DFT results

| crystal | symmetry | case | method | result |
|---|---|---|---|---|
| Zn2AuPd6(001) slab | Fmmm | 12.0 Å film | r²SCAN+SOC | WF 4.9 eV |
| NiCo4Si10 | I4/mmm | - | PBEsol | formation energy per atom -0.6 eV atom⁻¹ |
| AgPdZr(100) slab | I4mm | 8.7 Å film | r²SCAN+SOC | WF 3.9 eV |
| Co2Ta | Fd-3m | - | OFR2 | calculated energy gap 0.0 eV |
| Ir4BaGe6 | I-42m | neutral Ge vacancy (VGe) (site 1 of 2), 33-atom cell | r2SCAN | mean outward NN displacement Δr around the defect 0.179 Å; largest host-atom relaxation distance 0.265 Å |
| Pt3HfSe8 | C2/m | free-standing 2D crystal, 2 layers | r²SCAN+D3(BJ) | conduction band minimum below the vacuum level 4.9 eV |
| Hf5K4O12 | P-3m1 | neutral O vacancy (VO) (3-fold site), 42-atom cell | r²SCAN+D3(BJ) | calculated largest gap near E_F 1.696 eV; calculated HOMO-LUMO gap 1.421 eV |
| VMnSe3 | Pm | neutral Mn vacancy (Vac_Mn), 30-atom cell | r2SCAN | largest local spin magnetic moment μ_spin 3.815 μB |